{"compound": "Sc5Si3 on Si(111), with segregated Au", "method": "r2SCAN meta-GGA", "energy per unit interface area [J m-2]": 0.51}